Compound	Space group	Functional	Formation energy [eV/atom]
orthorhombic Ag₂O₃Sr₂	Fdd2, no. 43	hybrid DFT (HSE06)	-1.61